Calculated properties

Crystal, Symmetry, Method, Remark, Energy of mixing from HfSiO4 and HfTiO4 in the I41/amd structure [meV/atom]
Hf2TiSiO8, I-4m2, DFT (PBEsol), doubtful: it includes the strain energy of another functional's geometry, 8.456